Formula	Space group	Theory	Result
PtCaH4	C2/c	r2SCAN	ΔHf -0.6 eV atom⁻¹
Si: silicon with 1 As and 2 C added, and 2 Si removed, structure e7daf0	-	r2SCAN	energy relative to the starting structure -2.16 eV
CdCs2Br6	P2_1/c	r²SCAN+rVV10	ΔHf -1.3 eV atom⁻¹
Ag(100)|MgO|NiO|MgO at +0.25% strain	-	VASP (PBE+U)	Φ 2.98 eV; ordering energy 58.2 meV; work per unit area to separate the interface into two free surfaces 0.374 J m-2
La2SnI2	R-3m	vdW-DF3-opt2	theoretical electronic band gap 0.2 eV
Σ5(310) Ag bicrystal with O and Sc at the boundary	-	PBE	grain boundary energy per unit area -1.75 J m-2; work per unit area to separate the interface into two free surfaces 1.03 J m-2; E_seg of the least bound solute -3.10 eV; grain boundary expansion 1.54 Å
CaLi2O2	P-3m1	r2SCAN	ΔHf -2.5 eV atom⁻¹
Th2Ni2AcN5	Immm	PBEsol	atomic volume 14 A^3/atom